Calculated properties

[DD-RSH-CAM] MgO, S dopant on an O site: zero phonon line (electron capture at charge +1) = 6.80 eV, relaxation energy (electron capture at charge +1) = 1.16 eV, mean phonon energy (electron capture at charge +1) = 72 meV, lower bound on the Huang Rhys factor (electron capture at charge +1) = 16.1, classical barrier to nonradiative capture (electron capture at charge +1) = 6.86 eV, emission peak if radiative (electron capture at charge +1) = 5.64 eV
[hybrid DFT (HSE06)] 3C-SiC (F-43m, #216), Sr dopant on a Si site: zero phonon line (electron capture at charge +1) = 1.34 eV, relaxation energy (electron capture at charge +1) = 0.40 eV, mean phonon energy (electron capture at charge +1) = 55 meV, lower bound on the Huang Rhys factor (electron capture at charge +1) = 7.2, classical barrier to nonradiative capture (electron capture at charge +1) = 0.55 eV, emission peak if radiative (electron capture at charge +1) = 0.94 eV
[hybrid DFT (HSE06)] GaInZnO4 (R3m, #160), Sr dopant on a Ga site (remark: not checked against measurements): zero phonon line (electron capture at charge 0) = 2.30 eV, relaxation energy (electron capture at charge 0) = 0.95 eV, mean phonon energy (electron capture at charge 0) = 46 meV, lower bound on the Huang Rhys factor (electron capture at charge 0) = 20.8, classical barrier to nonradiative capture (electron capture at charge 0) = 0.48 eV, emission peak if radiative (electron capture at charge 0) = 1.35 eV
[DD-RSH-CAM] wurtzite GaN (P63mc), Cu on Ga's site (remark: this method missed its lab check on levels): zero phonon line (electron capture at charge 0) = 2.51 eV, relaxation energy (electron capture at charge 0) = 0.64 eV, mean phonon energy (electron capture at charge 0) = 52 meV, lower bound on the Huang Rhys factor (electron capture at charge 0) = 12.4, classical barrier to nonradiative capture (electron capture at charge 0) = 1.35 eV, emission peak if radiative (electron capture at charge 0) = 1.87 eV